DFT results

| formula | symmetry | case | functional | remark | result |
|---|---|---|---|---|---|
| zinc blende SiGe | No. 216 | defect pair of a boron-for-silicon substitution and the silicon vacancy, an ordered alloy, charge 0, spin 1/2, about Cs symmetry, nucleus: B with 4 Ge at 2.07 to 2.18 Å, part of the defect, 6.01 Å from the atom with the most spin | r2SCAN on HSE06 geometries | in a test radical the isotropic part was over 25% off the all-electron value | isotropic hyperfine parameter a for ¹¹B 1.72 MHz; A$_{dip}$(¹¹B) (A∥ = A$_{iso}$ + 2A_dip) 0.57 MHz |
| zinc blende BN | - | boron vacancy, charge -1, spin 1, about Cs symmetry, nucleus: B with 4 N at 1.51 to 1.58 Å, 1.51 Å from the atom with the most spin, mean of 2 alike | DD-PBE0 on HSE06 geometries | - | isotropic hyperfine parameter a for ¹¹B -9.03 MHz; A$_{dip}$(¹¹B) (A∥ = A$_{iso}$ + 2A_dip) 1.31 MHz; e²qQ/h for ¹¹B -0.45 MHz; site spin magnetisation (Voronoi-cell integration) -0.007 electrons |
| alpha-quartz SiO$_{2}$ | - | defect pair of an arsenic-for-silicon substitution and a boron-for-silicon substitution, charge -1, spin 1/2, about C1 symmetry, nucleus: B with 4 O at 1.45 to 1.49 Å, part of the defect, 2.9 Å from the atom with the most spin | DFT-HSE06 | this charge is never the stable one; in a test radical the isotropic part was over 25% off the all-electron value | isotropic hyperfine parameter a for ¹¹B -7.44 MHz; A$_{dip}$(¹¹B) (A∥ = A$_{iso}$ + 2A_dip) 1.82 MHz |
| 4H-SiC | - | defect pair of a boron-for-carbon substitution and an interstitial fluorine atom, 4H polytype, charge +1, spin 1/2, on the quasi-cubic site of C, about Cs symmetry, nucleus: B with 1 F at 1.43 Å and 3 Si at 1.92 to 2.08 Å, part of the defect and with the most spin | DD-PBE0 on HSE06 geometries | - | isotropic hyperfine parameter a for ¹¹B 13.9 MHz; A$_{dip}$(¹¹B) (A∥ = A$_{iso}$ + 2A_dip) 28.2 MHz; e²qQ/h for ¹¹B -3.51 MHz; site spin magnetisation (Voronoi-cell integration) 0.358 electrons |
| α-quartz GeO$_{2}$ | - | boron-for-germanium substitution, charge +1, spin 1, about C1 symmetry, nucleus: B with 4 O at 1.38 to 1.56 Å, part of the defect, 1.56 Å from the atom with the most spin | DD-PBE0 on HSE06 geometries | a lower, rearranged state exists | isotropic hyperfine parameter a for ¹¹B -20.1 MHz; A$_{dip}$(¹¹B) (A∥ = A$_{iso}$ + 2A_dip) 0.93 MHz; e²qQ/h for ¹¹B -1.46 MHz; site spin magnetisation (Voronoi-cell integration) -0.037 electrons |
| Si | - | boron–vacancy pair, charge 0, spin 1/2, about Cs symmetry, nucleus: B with 3 Si at 2.03 to 2.04 Å, part of the defect, 4.37 Å from the atom with the most spin | DFT-HSE06 | in a test radical the isotropic part was over 25% off the all-electron value | isotropic hyperfine parameter a for ¹¹B 0.75 MHz; A$_{dip}$(¹¹B) (A∥ = A$_{iso}$ + 2A_dip) 0.57 MHz |